{"formula": "CH2CH(CH2)O adsorbate on Ir(100)", "xc": "rev-vdW-DF2", "net Bader charge on the adsorbate [e]": -0.60, "work function change on adsorption (one adsorbate per 1.19 nm²) [eV]": -0.56, "highest harmonic wavenumber of the adsorbate [cm-1]": 3004}
{"formula": "Rh(EtCp)(cod) adsorbed on Rh(211) precovered with 1.1 (EtCp) per nm²", "case": "1.78 nm² cell, cod: 1,5-cyclooctadiene", "xc": "rev-vdW-DF2", "remark": "an adsorbate's ring lies on the surface, and has nearly left its metal", "net Bader charge on the adsorbate [e]": 0.01, "work function change on adsorption [eV]": -0.57, "highest harmonic wavenumber of the adsorbate [cm-1]": 3118}
{"formula": "SiH2CH3 on Si-terminated CoSi2(111) with 5.4 preadsorbed CH3 per nm²", "case": "periodic surface cell of 1.12 square nanometres", "xc": "rev-vdW-DF2", "remark": "the surface itself rearranges", "net Bader charge on the adsorbate [e]": -0.16, "work function change on adsorption [eV]": -0.23, "highest harmonic wavenumber of the adsorbate [cm-1]": 3040}
{"formula": "Cu(vtms) adsorbed on Al/Cu-terminated η2-CuAl(001) (axes b < c < a)", "case": "vtms: vinyltrimethylsilane, SiC5H12", "xc": "rev-vdW-DF2", "net Bader charge on the adsorbate [e]": -1.39, "work function change on adsorption (one adsorbate per 1.23 nm²) [eV]": -0.15, "highest harmonic wavenumber of the adsorbate [cm-1]": 3010}
{"formula": "MoO2I2 adsorbed on Mo(321) with an B precoverage of 16.2 nm⁻²", "case": "periodic surface cell of 1.11 square nanometres", "xc": "rev-vdW-DF2", "remark": "it may split as it lands; the search may have missed a lower arrangement of the layer", "net Bader charge on the adsorbate [e]": -1.68, "work function change on adsorption [eV]": 0.47, "highest harmonic wavenumber of the adsorbate [cm-1]": 698}
{"formula": "AlCl3 adsorbed on Al/Ni-terminated NiAl(110) precovered with 22.4 Ni per nm²", "case": "0.94 nm² cell", "xc": "rev-vdW-DF2", "remark": "the surface itself rearranges; the program warned about an electronic state; the layer rearranges into a higher form than its reference, and a lower one may exist", "net Bader charge on the adsorbate [e]": 0.07, "work function change on adsorption [eV]": 0.06, "highest harmonic wavenumber of the adsorbate [cm-1]": 356}
{"formula": "SiMe2(NMe2)2 adsorbed on chlorinated monoclinic HfO2(-111), with 2.3 terminal Cl and 6.9 bridging Cl per nm²", "case": "coverage 0.76 per nm², intact", "xc": "r2SCAN+rVV10", "net Bader charge on the adsorbate [e]": 0.03, "vacuum level shift on adsorption [eV]": -0.19}
{"formula": "SiH2CH3 on nickel-terminated δ-Ni2Si(100) (axes b < a < c) with a pre-existing silicon coverage of 13.4 atoms per nm²", "case": "periodic surface cell of 1.05 square nanometres", "xc": "rev-vdW-DF2", "remark": "the surface itself rearranges", "net Bader charge on the adsorbate [e]": 0.15, "work function change on adsorption [eV]": -0.34, "highest harmonic wavenumber of the adsorbate [cm-1]": 3016}